DFT results

PBEsol ΔSCF on r2SCAN+rVV10 geometries gives a Cl atom (in ClSi; bonded to Si) of reacted SiH3Cl (split into ClSi (on Ru) and 3 × H (on Ru)) on adsorbate-free Ru (0001) facet (coverage 0.99 per nm²) (remark: its lab check passed, but had no case like this; other products may be lower) a binding energy of the Cl 2p3/2 photoemission line (zero at the Fermi level, calibrated using one measured line) of 199.12 eV. HSE06 on r2SCAN geometries gives an O atom (neighbours Ga at 1.81 Å (which has 4 O), Ga at 1.97 Å (5 O), In at 2.10 Å (5 O); 2.43 Å from the defect) at interstitial H (charge -1; as H on metal; nearest metals Ga at 1.5 Å, Ga at 2.5 Å, In at 2.5 Å, Ga at 3.0 Å and Ga at 3.2 Å) in non-crystalline In-Ga oxide of metal composition In:Ga = 1:5 (remark: such values missed their lab check; a learned potential made the glass; usually not the lowest form at this charge; includes a lasting rearrangement of the glass; the sign means little, as η is near 1) a ¹⁷O quadrupole coupling C_Q (eQV_zz/h) of 4.92 MHz and a η$_{Q}$ of 0.94. DFT-r2SCAN predicts that a Ga atom (bonded to 4 O; 3.32 Å from the defect) at an O vacancy (charge +2; the missing O was bonded to 1 In, 1 Ga and 2 Zn; nearest metals Ga at 2.2 Å, In at 2.4 Å, Zn at 2.7 Å, Zn at 2.9 Å and Ga at 3.3 Å) in a-InGaZnO$_{4}$ model prepared by cooling at 270 K/ps (remark: not checked against measurements; a learned potential made the glass; without the cell's charged background, about 0.2 eV higher per unit of positive charge; with the core hole its sign may differ) has a Ga 1s binding energy shift without final-state effects, relative to the Ga average in the defect-free film of 0.33 eV and an initial-state contribution to the Ga 1s binding energy shift, referenced to the same atom with no defect present of 0.25 eV. scalar-relativistic Hartree-Fock gives a pair of neutral F and Ge atoms in vacuum (lowest electronic state found, relative to the separate atoms) (remark: not checked against measurements) an E$_{int}$ at R = 1 Å of 38.51 eV, an E$_{int}$ at R = 1.1 Å of 19.92 eV, an E$_{int}$ at R = 1.2 Å of 9.117 eV, an E$_{int}$ at R = 1.3 Å of 2.953 eV, an E$_{int}$ at R = 1.4 Å of -0.462 eV and an E$_{int}$ at R = 1.5 Å of -2.255 eV. rev-vdW-DF2//r2SCAN+rVV10 gives initially clean AlN(10$\bar{1}$0) with 1.1 nm⁻² of N replaced, each by 3 Br (0.93 nm² cell) a ΔV$_{vac}$ relative to the unmodified surface, referenced to the bulk-like potential in the slab interior of 0.91 eV. ωB97M-V//ωB97X-D3(BJ) gives gaseous Te(iPr)2 (name: diisopropyltellurium) a change in cation energy upon geometry optimization from the neutral structure of -0.04 eV. DFT-r2SCAN gives a F interstitial (F$_{\mathrm{i}}$) in diamond cubic Si (charge +1, C2 symmetry, local vibrational mode: the only one, an asymmetric Si-F-Si stretch) a harmonic vibrational frequency of 603 cm-1 and a vibrational wavenumber in the harmonic approximation using a cell with 64 sites and a single k point of 622 cm-1. DFT-r2SCAN gives a peroxide O-O bond arising from self-trapping of holes (net charge +2) in amorphous In-Ga-Zn-O with [In]:[Ga]:[Zn] = 4:1:1 (on atoms within a few Å of an O site at the top of the valence band, originally bonded to Zn at 1.91 Å, Zn at 1.91 Å, In at 2.12 Å) (remark: a learned potential made the glass; not checked against measurements, and a related check on crystals missed; a single hole may be bound too weakly; one site in one model; the holes would rather be in the valence band) an effective U of the defect of -0.04 eV. rev-vdW-DF2 predicts that Cp(ads) + O(ads) → cyclo[CCHCHCHCH](ads) + OH(ads) on the Mo(321) surface (remark: this method missed its lab check) has a transition-state energy relative to the separately adsorbed reactants of 1.18 eV. r2SCAN-D4//ωB97X-D3(BJ) gives the gas-phase dissociative electron attachment e⁻ + MeSO3H → CH2SO2OH + H⁻ (parent molecule: methanesulfonic acid) (remark: not checked against measurements) a 0 K thermochemical threshold energy of 3.54 eV. PBEsol ΔSCF on r2SCAN+rVV10 geometries predicts that a C atom (in C2H6HfO2; bonded to 3 H and O; C-O 1.40 Å) of the adsorbed product of the step O-H* + O-Hf(OMe)3* → (O)2Hf(OMe)2* + MeOH (earlier: Hf(OMe)4 monomer binds at O-H and loses OMe as MeOH) on ($\bar{1}$11)-oriented monoclinic HfO$_{2}$ after surface hydroxylation (2.3 × 10¹⁴ terminal and 2.3 × 10¹⁴ bridging OH groups/cm²) (coverage 0.76 per nm²) (remark: not checked against measurements; the product may have lower forms) has a C 1s core-level shift vs. C bonded to 3 H and O in gaseous hafnium tetramethoxide of -0.19 eV. RPBE gives Ru_4 on clean TiN(100) (lowest form found, unreacted with the surface) (remark: the same calculation in r2SCAN+rVV10 missed its lab check) an energy per atom to break the cluster up completely into isolated adatoms on the surface of 0.86 eV, an energy required to detach a single atom from the cluster onto the bare surface as an isolated adatom of 1.32 eV, a formation energy per atom with respect to bulk metal of 1.97 eV, an average energy per atom needed to remove all atoms of the cluster from the surface to vacuum as free atoms of 4.00 eV and a fragmentation energy, N → 2 + 2 atoms, both fragments adsorbed of 1.57 eV.